Simulation summary

[rev-vdW-DF2] the reaction NH3* → NH2* + H* on Rh(211) precovered with 1.7 acac per nm², 1.78 nm² cell, acac: acetylacetonate (remark: this method missed its lab check on clean surfaces' barriers): forward activation barrier from the adsorbed reactant = 1.11 eV, transition-state energy relative to the separately adsorbed products = 1.24 eV
[LC-ωPBE-D3(BJ)/SMD//B3LYP-D4 with no outer waters] conversion of [TaO(OH)4(H2O)]⁻ by C6H5NO2 into [TaO(C6H4NO2)(OH)3]⁻ plus 2 H2O in aqueous solution, ligand, in any protonation state: picolinate (remark: not checked against measurements, and ωB97M-V/SMD's mean absolute error on binding constants is 9.3 log units): log K_eq at 25 °C = 9.4
[r2SCAN+rVV10] 8-cation-layer α-Al2O3(10-10) slab (corundum, R-3c) in vacuum, hkl for a, b, c = 4.8, 4.8, 13.0 Å, (2×1) lateral supercell, no adsorbates, 2 Mg_Al and 1 V_O in each 123 Å² surface cell, dopants mid-film (remark: not checked against measurements): average bond-vector distortion on doping, cation layer 1 from the surface, two-face average = 0.19 Å, average bond-vector distortion on doping, cation layer 2 from the surface, two-face average = 0.22 Å, average bond-vector distortion on doping, cation layer 3 from the surface, two-face average = 0.18 Å, average bond-vector distortion on doping, cation layer 4 from the surface, two-face average = 0.11 Å
[transition-state theory on RPBE] single tungsten adatom on Al(111) whose surface layer is a quarter Mg (remark: not checked against measurements; the adatom is metastable, as it's lower once it enters or rearranges the surface; functionals disagree on its spin; the added element's arrangement is assumed; the prefactor is assumed, and may be tenfold off): k_hop per path along the easiest direction (T = 25 °C) = 1400 s⁻¹, k_hop per path along the easiest direction (T = 100 °C) = 150000 s⁻¹, k_hop per path along the easiest direction (T = 250 °C) = 3.4e+07 s⁻¹, k_hop per path along the easiest direction (T = 400 °C) = 7.4e+08 s⁻¹
[r2SCAN on HSE06 geometries] HfZrO4 in Pc, Al on Zr's site next to W on Hf's site, polar orthorhombic phase, Hf and Zr in alternate (001) planes, charge -2, spin 3/2, about C1 symmetry, nucleus: Zr with 7 O at 2.05 to 2.24 Å, 3.42 Å from the atom with the most spin (remark: hardly checked against measurements for such a metal; the isotropic part lacks core polarization; in a test radical the isotropic part was over 25% off the all-electron value): ⁹¹Zr anisotropic hyperfine coupling constant b (A∥ = a + 2b) = 0.29 MHz
[r2SCAN] hexagonal titanium aluminum nitride (Ti2AlN) in P63/mmc, Nb(Ti) (remark: not checked against measurements): heat of solution of niobium (references: bulk Nb and bulk Ti) = 0.87 eV
[DD-PBE0 on HSE06 geometries] sapphire (Al2O3), Mg(Al)–Zn(Al) complex, charge -1, spin 1/2, about C1 symmetry, nucleus: Mg with 6 O at 1.93 to 2.09 Å, part of the defect, 1.98 Å from the atom with the most spin (remark: HSE06, which gave the structure, may spread the hole too far; the sign means little, as η is near 1): ²⁵Mg NQCC = 4.45 MHz
[RPBE + defect scattering theory] cubic Nb3Al intermetallic in Pm-3n, Cl at a vacancy of Nb near Nb on Al's site (remark: not checked against measurements; the lattice has imaginary phonons in one or more functionals; may not be converged with the cell's size; may depend on the cell's size): residual resistivity increase per at.% of defects, dilute limit = 54.3 μΩ cm per at.%
[r2SCAN+rVV10] H-covered GaP(001)-2×2, reaction Ga(C2H5)3(g) + H* → Ga(C2H5)2* + C2H6(g) (exchange with a surface group; the molecule's C atom bonds to the surface group's H atom, and the rest of the molecule stays on the surface) at a surface P atom, a single H on every dimer, surface cell of 1.18 nm² (remark: not checked against measurements; includes a rearrangement after desorption): energy of desorption of the gaseous product = -0.10 eV
[HSE06] hexagonal La2O3, N(O)–Sr(La) complex, charge +3, spin 1/2, on the O site with 4 La at a mean 2.39 Å, about C1 symmetry, nucleus: La with 6 O at 2.34 to 2.64 Å and 1 N at 3.29 Å, 3.29 Å from the atom with the most spin: spin density integrated over the atom's Voronoi cell = 0.004 electrons, atomic p spin population ρ_p (PAW sphere) = 0.001 electrons, d contribution to the site's PAW-sphere spin magnetisation = 0.001 electrons
[r2SCAN on HSE06 geometries] diamond cubic Si in Fd-3m, Ga on Si's site next to interstitial Co, charge 0, spin 1, about C3v symmetry, nucleus: Si with 4 Si at 2.35 to 2.36 Å, 4.55 Å from the atom with the most spin, mean of 3 alike (remark: the isotropic part lacks core polarization): isotropic ²⁹Si hyperfine parameter A_iso = -4.23 MHz, axial component b of the ²⁹Si hyperfine tensor (A∥ = a + 2b) = -0.61 MHz
[HSE06] zinc on the aluminum site near the interface of a-Al2O3 on a-InGaZnO4, distance to interface 2 = 2.0 Å, in a-Al2O3, O coordination number 4 (remark: one site in one model; a metastable level; involves a charge at which the stack's own anions bond to each other; not converged with the cell's size; this method missed its lab check): E(+1/0) − E_V, with E_V of amorphous InGaZnO4 = 1.15 eV, trap depth below the conduction band of amorphous InGaZnO4, +1/0 transition = 1.47 eV, E(+1/0) − E_V, with E_V of amorphous Al2O3 = 0.95 eV, trap depth below the conduction band of amorphous Al2O3, +1/0 transition = 4.49 eV
[r2SCAN] amorphous In-Ga-Zn oxide (In:Ga:Zn = 2:3:1), Ga atom (bonded to 4 O; 3.24 Å from the defect) at an O vacancy holding two H (charge +2; as one H on metal and a hydroxyl; the missing O was bonded to 1 In and 2 Ga; nearest metals Ga at 1.8 Å, In at 2.2 Å, Ga at 2.5 Å, Ga at 3.4 Å and Ga at 3.8 Å) (remark: such values missed their lab check; a learned potential made the glass): gallium-71 quadrupolar coupling C_Q = 7.1 MHz, asymmetry parameter of the nuclear quadrupole interaction = 0.12
[r2SCAN+rVV10] otherwise clean 2×2 reconstruction of the GaAs(111)A face, reaction C(CH3)3* → H* + CH2C(CH3)2(g) (β-hydride elimination; the group's β H atom goes to a surface As atom that is bonded to its site) at two bonded surface atoms (Ga-C(CH3)3 and bare As), 1.66 nm² simulation cell: TS distance between the H and As atoms that become bonded = 1.59 Å, d(C–H) at the TS (bond cleaved) = 1.82 Å, TS bond length of the shorter of the two Ga–C bonds that are cleaved = 2.10 Å, transition-state interatomic distance of the Ga–C bond broken in the reaction, larger of two values = 2.88 Å, lower bound on the imaginary frequency of the transition state = 765 cm^-1
[r2SCAN+rVV10//rev-vdW-DF2] reaction AlH(iPr-amd)* → AlH* + iPr-amd* on Al/Cu-terminated η2-CuAl(001) (axes b < c < a), iPr-amd: N,N'-diisopropylacetamidinate (remark: this method puts whole depositions too far uphill): reaction energy at infinite separation of the adsorbed species = 0.17 eV
[RPBE] Si diffusion along the Σ19 (116)[1-10] symmetric tilt grain boundary in bcc Mo (remark: the same calculation in r2SCAN missed its lab check): segregation energy from the Mo lattice interior, most stable bulk site as reference (negative = stable segregation) = -1.49 eV